DFT results

hydroxylated (-111) surface of monoclinic HfO2 with 2.3 terminal OH/nm² and 2.3 bridging OH/nm², band of the symmetric C-H stretch of CH3 bonded to O (3 modes per cell) at the reacting site after the step O-H* + Hf(OMe)4 → O-Hf(OMe)3* + MeOH, in-plane cell area of 1.3 nm²; r2SCAN+rVV10 (remark: not checked against measurements; the product may have lower forms); infrared intensity (per cell, field normal to the surface) 130 km/mol
H-covered 4H-SiC(0001), band of the Si-H stretch of SiH bonded to three C (one mode per cell) at the reacting site before the step SiH3(g) + H* → SiH4(g) (at a surface Si atom), in-plane cell area of 1.0 nm²; DFT (PBEsol) (remark: not checked against measurements); infrared intensity (per cell, field normal to the surface) 13 km/mol
zinc-blende ZnS(110), with one H2S for each top Zn, a third of them split into SH and H, band of the rock of SH2 bonded to Zn (mixed with the wag of SH2 bonded to Zn; the higher in wavenumber of 2 such; one mode per cell), 1.2 nm² cell; r2SCAN+rVV10 (remark: not checked against measurements); infrared intensity (per cell, field normal to the surface) 0.0 km/mol
Ge(100)-(2×1) with coadsorbed OH and H (one pair per dimer, all OH along one edge of the dimer row), band of the Mo-Cl stretch of Cl bonded to Mo (mixed with the skeletal bend at Mo bonded to Cl and three O; one mode per cell) at the reacting site after the step O-H* + MoO2Cl2 → O-MoO2Cl* + HCl, in-plane cell area of 1.3 nm²; DFT (PBEsol) (remark: not checked against measurements; the product may have lower forms; rough, from few k-points); infrared intensity (per cell, summed over both in-plane directions) 89 km/mol